First-principles data

Task: estimate the PBEsol result for Hg₄Mg₄S₇Se (P3m1, trigonal).
Answer: mean electron mass 0.09 electron masses

Q: What does TPSS give for Ti4PdPtNi2Si4 (Pm) (on the lattice of Hf4PdPtNi2Si4)?
A: The mean electron mass is 1.25 electron masses.